Formula & Space group & Case & Functional & Lattice thermal conductivity along the a axis within a single 100 nm grain [W/m-K] & Phonon thermal conductivity in the b direction inside one 100 nm grain [W/m-K] & Phonon thermal conductivity in the c direction inside one 100 nm grain [W/m-K] \\
\hline
CrVO3 & R-3, no. 148 & at 600 K & r²SCAN+U & 9.7 & 9.7 & 11 \\
α-FeP4 & P21/c & at 300 K & r2SCAN meta-GGA & 18 & 14 & 19 \\